Calculations on Na3Ba3PBi2(10-10) [P-62m, hexagonal] (21.7 Å thick) with DFT-HSE06 yield a specific surface energy of 0.58 J m-2. Calculations on ordered ZnSe0.5Te0.5(010) [Cm, monoclinic] (8.3 Å thick) with HISS (remark: doubtful: it includes the strain energy of another functional's geometry) yield a specific surface energy of 0.33 J m-2.